Computed values

Q: What does BEEF-vdW give for rhombohedral YAuSTe (R3̄m)?
A: The lowest optical phonon at the zone centre (negative if imaginary) is -41.76 cm⁻¹.

Q: What does DFT (PBEsol) give for rhombohedral CaLaSe₂ (R3̄m)?
A: The elastic constant C13 is 48.77 GPa, the elastic constant C33 is 91.07 GPa, the elastic constant C44 is 52.02 GPa, the Drude plasma energy (mean over directions) is 3.909 eV, the Drude plasma energy (in the basal plane) is 4.068 eV and the Drude plasma energy (along c) is 3.572 eV.